Calculated properties

ordered CsSb0.5As0.5 (P212121) was studied in r²SCAN+rVV10, where its net magnetic moment μ equals 0.0 μ_B/atom.

Within DFT-r2SCAN, Y4AsS3 (I4/mmm) is found to have a net magnetic moment μ of 0.0 μ_B/atom.

ZnGa2SnN4 (Pc) was studied in DFT-r2SCAN, where its net magnetic moment μ equals 0.0 μ_B/atom.

HfNH (R-3m) was studied in r²SCAN+rVV10, where its net magnetic moment μ equals 0.0 μ_B/atom.